Calculations on the (121) K2Ba6Ge4Te5 surface (C2, No. 5) with r2SCAN+rVV10 (remark: perhaps lowered by a distortion) yield a surface energy of 0.4 J/m².
Calculations on CsTa3Si6N12 (P-62m, No. 189) (compare: mixture) with PBEsol against the same mixture relaxed again yield a PBEsol decomposition energy ΔE_decomp (compound minus competing-phase mixture) of 7 meV atom⁻¹.
Calculations on Zr2GeSiSbTe (Pmm2, No. 25) with DFT-r2SCAN yield a bulk modulus of 99 GPa.
With DFT-r2SCAN, we obtain for LiGdHg22Cd8S32 (P-42m, No. 111) a shear modulus μ of 14 GPa and a Young's modulus of 40 GPa.
With DFT-r2SCAN, we obtain for CaNb2C3 (C2/m) a bulk modulus of 206 GPa.
With G0W0 with spin-orbit coupling, we obtain for K2Cd3Te4 (P-3m1, No. 164) a calculated energy gap of 2.1 eV. In the lab, K2Cd3Te4 (phase not stated) shows a band gap of 2.26 eV.
With DFT-r2SCAN, we obtain for SrHf(AsO4)2 (C2/m, No. 12) a volume of 15 A^3/atom.
With r2SCAN+rVV10, we obtain for Zn11SnTe8Se4 (P1, No. 1) a formation enthalpy of -0.5 eV/atom.
Calculations on Li2CdGeO4 (Pc, No. 7) with DFT-r2SCAN yield a magnetic moment of 0.0 μ_B/atom.
Calculations on the (001) Ni2Pt3Au2 surface (I4/mmm, No. 139) (slab: large) with DFT-r2SCAN yield a ΔE_H* (r2SCAN) of -0.05 eV, a ΔE_ads(CO) at the r²SCAN level of -0.62 eV and a r²SCAN adsorption energy difference ΔE_H − ΔE_CO of 0.57 eV.
Calculations on the (210) GaBH4 surface (F-43m, No. 216) with band alignment in G0W0 (on r2SCAN's bands) (remark: the crystal distorts in a learned potential) yield an ionisation energy of the most stable surface (G₀W₀) of 7.63 eV and an EA (G0W0, most stable surface) of 2.24 eV.
Calculations on the (010) ScZrAl19B42 surface (Pm, No. 6) with DFT-r2SCAN yield a surface energy of 1.5 J/m².
Calculations on Al2Ge5O13 (C2/c, No. 15) (gap: G0W0, wavelength: 589, thickness: 500) with G₀W₀@r2SCAN yield a calculated G0W0 band gap to which the spectrum is shifted of 5.75 eV.
Calculations on WAs2Te2 (P3m1) with r2SCAN+rVV10 yield a magnetic moment of 0.0 μ_B/atom.
With DFT-r2SCAN, we obtain for the (110) TiWMn2Fe2Si2 surface (I-42d, No. 122) (treated as non-magnetic) a surface energy of 3.0 J/m².
With r2SCAN+rVV10, we obtain for Ta2MoTe2S4 (R-3m, No. 166) a shear modulus μ of 29 GPa and a Young's modulus of 72 GPa.
With DFT-r2SCAN, we obtain for the (0001) NaTa3N4 surface (P6_3/mmc, No. 194) a surface energy of 0.9 J/m².
Calculations on Sr5Ta6O20 (P2_1, No. 4) with r2SCAN+rVV10 yield a volume of 14 A^3/atom.
Calculations on a Cl vacancy defect (Vac_Cl) in zinc dichloride (P-3m1, No. 164) with the study of a defect in DD-RSH-CAM (with r2SCAN+rVV10's lattice and size correction) yield a DD-RSH-CAM donor ionisation energy E_CBM − ED of the anion vacancy of 2.46 eV, a DD-RSH-CAM acceptor ionisation energy of the defect, measured from the valence band edge of 5.15 eV and a deepest defect level from the nearest band edge (DD-RSH-CAM) of 2.46 eV.
With r2SCAN+rVV10, harmonic, we obtain for CsSi3P2 (C2/m, No. 12) a r2SCAN-calculated lowest optical vibrational frequency at Γ (minus sign for imaginary modes) of -1 1/cm, a maximum Γ-point phonon frequency ω_max (r²SCAN, no non-analytic term correction) of 532 1/cm, a r2SCAN frequency of the softest cell-doubling mode (imaginary shown as negative) of 1 1/cm and a maximum phonon frequency (r2SCAN) of 532 1/cm.
With DFT-r2SCAN, we obtain for KTiON (I212121) a bulk modulus of 62 GPa.
Calculations on LiLaO2 (P2_1/c, No. 14) with DFT-PBEsol yield a shear modulus μ of 52 GPa and a Young's modulus of 134 GPa.
With G0W0 with spin-orbit coupling, we obtain for ThHf2Se6 (P-31m, No. 162) a calculated energy gap of 2.0 eV.
Calculations on the (100) Ca3ScAlSiS8 surface (P2_1/c, No. 14) with DFT-r2SCAN (remark: perhaps lowered by a distortion) yield a surface energy of 0.5 J/m².